Calculated properties

Task: estimate the r²SCAN+rVV10 result for Cu(001) on YF3(111) (β-YF3 structure).
Answer: spacing 2.00 Å

Q: What does r²SCAN+rVV10 with HSE06 band edges give for magnesium silicon arsenide (110) on RbLuSe₂(101̄1)?
A: The valence offset (film less substrate) is 0.474 eV and the conduction offset (film less substrate) is -0.424 eV.

Task: estimate the r²SCAN+rVV10 result for C2/c Ta2O5(100) on P3221 SiO2(10-10).
Answer: shortest distance across 1.64 Å

Q: What does r²SCAN+rVV10 with HSE06 band edges give for lanthanum indate (001) on TiPtGe(110)?
A: The valence offset (film less substrate) is -3.27 eV and the conduction offset (film less substrate) is -0.425 eV.

Q: What does r²SCAN+rVV10 with HSE06 band edges give for F-43m CdS(110) on P4/nmm AgLaOS(102)?
A: The valence offset (film less substrate) is -0.483 eV and the conduction offset (film less substrate) is -0.767 eV.

Task: estimate the r2SCAN meta-GGA result for hexagonal MoZrP in P6̄2m.
Answer: energy of formation -1.07 eV per atom

Task: estimate the r²SCAN+rVV10 with HSE06 band edges result for tin tungstate (110) on cubic carbon(100), lattice match 3.
Answer: valence offset (film less substrate) -0.355 eV and conduction offset (film less substrate) -3.88 eV

Q: What does r²SCAN+rVV10 give for Ru₇B₃(0001)/bcc tungsten(111)?
A: The work of separation is 6.01 J/m², the shortest distance across is 2.43 Å and the contact potential is 0.402 eV.